DFT results

| crystal | space group | theory | V/N [Å³ per atom] |
|---|---|---|---|
| SrCaTe2 | R-3m | MACE-MPA-0 (machine-learned potential) | 35.3 |
| HfSc2B6 | P6/mmm | PBEsol | 9.8 |